{"compound": "Ca1 Co4 Cu3 O12", "space_group": "Im-3, no. 204", "method": "r²SCAN+U", "density [g/cm³]": 6.14, "energy above competing phases [meV/atom]": 46, "states at Fermi level [per eV per atom]": 0.39}
{"compound": "Cr2 H1 Zr1", "space_group": "C2/m, no. 12", "method": "DFT (PBE)", "volume [Å³/atom]": 12}